intermetallic ZrTa₁₄Nb (space group Cmmm) by r2SCAN => average volume per atom 18 A^3/atom